Calculated properties

With WC, we obtain for intermetallic ScCuCoGa [F$\bar{4}$3m, #216] (on the lattice of ScIrCoGa) a magnetization M of 0.0 Bohr magnetons per atom.

With r2SCAN meta-GGA, we obtain for In$_2$AlN$_3$ (indium aluminum nitride) [P3m1, #156] a lattice parameter a of 3.381 Å, a cell parameter along the c axis of 8.388 Å, a ρ$_{calc}$ of 5.973 g/cm³, a mean nearest-neighbor separation of 2.017 Å, a shortest center-to-vertex distance in the N coordination polyhedron of 1.857 Å and a d$_{max}$ from N to its first coordination shell of 2.189 Å.

Calculations on intermetallic Pt$_4$Pd$_6$LiAg [I4/mmm, #139] with r2SCAN+rVV10 yield a near-Fermi-level density of states (DOS, window half-width ≈ 0.4 eV) of 1.193 states/eV per atom.

Calculations on Mo$_3$NbSe$_7$Te [P3m1, #156] (at 4.5 GPa) with HSE06+D3(BJ) yield a mean atomic volume of 19 A^3/atom.